Simulation summary

Task: estimate the r2SCAN result for ScHfP2 in I41/amd, tetragonal.
Answer: formation energy -1.6 eV/atom

Q: What does r2SCAN give for Pb2BiF11 in Ibam, orthorhombic?
A: The formation energy is -2.2 eV/atom.

Q: What does r2SCAN+rVV10 give for C10H10CoN12O2 in P21/c, monoclinic?
A: The formation energy is -0.1 eV/atom.

Task: estimate the r2SCAN+rVV10 result for Cs2Ce2PuS6 in C2/m, monoclinic.
Answer: formation energy -2.0 eV/atom

Q: What does r2SCAN give for Sc13In2 in P-1, triclinic?
A: The formation energy is -0.1 eV/atom.

Task: estimate the r2SCAN result for BaPdGa in Pbcm, orthorhombic.
Answer: formation energy -0.6 eV/atom

Task: estimate the r2SCAN result for LaIO5 in C2/c, monoclinic.
Answer: formation energy -1.6 eV/atom

Task: estimate the r2SCAN result for La2NiAuC in P4/mmm.
Answer: formation energy -0.5 eV/atom

Task: estimate the r2SCAN result for BaRh2Cu in R-3m.
Answer: formation energy -0.1 eV/atom

Q: What does r2SCAN give for VW2Cr in Fm-3m, cubic?
A: The formation energy is 0.0 eV/atom.

Task: estimate the r2SCAN result for Ca3In2Ga3 in Cmcm.
Answer: formation energy -0.6 eV/atom

Q: What does r2SCAN give for ordered W0.5Mo0.5Ni in Pm, monoclinic?
A: The formation energy is 0.0 eV/atom.